First-principles data

Task: estimate the detailed balance with unit sticking on rev-vdW-DF2 result for N2O on Ru(0001) (remark: this method missed its lab check on binding energies; some starts fell apart, so it may be short-lived).
Answer: log10(k_des/s⁻¹) at 200 °C 3.3, log10(k_des/s⁻¹) at 300 °C 5.6 and log10(k_des/s⁻¹) at 400 °C 7.3

Q: What does detailed balance with unit sticking on rev-vdW-DF2 give for BHI2 on Mo(321) (remark: this method missed its lab check on binding energies; some starts fell apart, so it may be short-lived)?
A: The log10(k_des/s⁻¹) at 200 °C is 2.6, the log10(k_des/s⁻¹) at 300 °C is 5.0 and the log10(k_des/s⁻¹) at 400 °C is 6.7.

Task: estimate the detailed balance with unit sticking on rev-vdW-DF2 result for MoOCl adsorbed on Mo/Si-terminated tetragonal MoSi2(110) (remark: this method missed its lab check on binding energies).
Answer: log10(k_des/s⁻¹) at 200 °C -38.4, log10(k_des/s⁻¹) at 300 °C -28.5 and log10(k_des/s⁻¹) at 400 °C -21.5

Task: estimate the detailed balance with unit sticking on optB88-vdW//rev-vdW-DF2 result for CH3I on Rh(111) (remark: the same calculation in rev-vdW-DF2 missed its lab check on binding energies).
Answer: log10(k_des/s⁻¹) at 200 °C 3.3, log10(k_des/s⁻¹) at 300 °C 5.3 and log10(k_des/s⁻¹) at 400 °C 6.6